## Rb3Cs2AtO6 (C2/m)
r2SCAN results
formation energy: -1.22 eV per atom